Calculated properties

| Formula | System | Method | Remark | Result |
|---|---|---|---|---|
| hydrogen-passivated Si(100)-2×1 surface with one hydrogen atom on each dimer atom | etch step (*Si)2(*SiH)Si• + C2F6(g) → (*Si)2(*SiH)SiF + CF3(CF2)(g) (the dangling bond taking F from C2F6), cell area 1.18 nm² | r²SCAN+rVV10 | - | change in outward dipole moment per cell from the initial surface to the transition state 0.10 e Å; q_Hirshfeld(reacting Si, TS) 0.08 e; q_Hirshfeld(reacting F, TS) -0.16 e; q_Hirshfeld(reacting C, TS) 0.23 e; change in supercell dipole along the outward surface normal, from the pre-reaction surface to the post-reaction surface free of gaseous products -0.12 e Å |
| α-cristobalite SiO2(101) surface with 4.9 single silanols/nm² | etch step (*CH2)2(*O)SiF + HF(g) + H2O(g) → (*CH2)2SiF2 + *OH + H2O(g) (HF breaking the Si-O back bond, with H2O as the proton's relay; CH2 in place of two of the site's O neighbours), cell area 1.63 nm² | r²SCAN+rVV10 | the saddle covers only a later part of the step | change in outward dipole moment per cell from the initial surface to the transition state 0.07 e Å |